Calculated properties

Crystal, Case, Method, Calculated energy band gap [eV]
WMoSe₄, "2D sheet, biaxially strained in plane by -1.2%", GFN1-xTB (tight binding), 1.79